Calculated properties

Crystal	Symmetry	Method	Remark	Excess enthalpy over a mechanical mixture of P4/mmm CoNiGa$_2$ and P4/mmm CoNiHg$_2$ [meV atom⁻¹]
Hg$_3$GaNi$_2$Co$_2$	Fmmm, #69	PBEsol	doubtful: the cell and its end members may not have kept one structure	48.51